Computed values

Calculations on an M-phase (P21/c) HfO₂ (-111) film with 8 layers of metal ions and vacuum on both sides (O → 2 F substitution, 4 per 44 Å² on each side) with r2SCAN+rVV10 (remark: not checked against measurements) yield a surface energy (mean of both faces, relative to the crystal and free HF and H2O at 0 K) of -1.02 J/m², an energy with respect to the bulk monoclinic (P21/c) phase and isolated HF and H₂O molecules at 0 K of -174.0 meV per cation, a total-energy change per oxygen atom of the bare film replaced by 2 F, with uptake of HF and release of H₂O (exothermic if negative) of -1.718 eV, a vacuum-level difference ΔE_vac between the two sides (absolute value) of 0.00 eV and an ionisation potential shift relative to the clean slab (measured from the bulk valence band maximum, averaged over the two faces) of 2.69 eV. With one-shot HSE06 on r2SCAN+rVV10 orbitals and geometries, we obtain for an M-phase (P21/c) Hf₀.₅Zr₀.₅O₂ (010) film with 6 layers of metal ions and vacuum on both sides (alternating Hf and Zr planes, 3 H₂O adsorbed per 27 Å² cell on each surface) (remark: the same calculation in r2SCAN+rVV10 missed its lab check) a surface energy (mean of both faces, relative to the crystal and free H2O at 0 K) of -0.39 J/m² and an integral adsorption energy per H₂O, starting from the uncovered film (negative for exothermic uptake) of -0.967 eV. Calculations on a free-standing ZrO₂ slab (parent phase: tetragonal P42/nmc, orientation: (110), cation layers: 7) (orientation given in the axes of a 3.6 × 3.6 × 5.2 Å cell, both faces clean) with HSE06 on r2SCAN+rVV10 geometries (remark: not checked against measurements; it may have no barrier to the lower form; only metastable) yield a surface energy (mean of both faces) of 1.73 J/m², a total energy relative to the bulk m-phase (P21/c) of 504.1 meV per cation and a vacuum-level difference ΔE_vac between the two sides (absolute value) of 0.01 eV.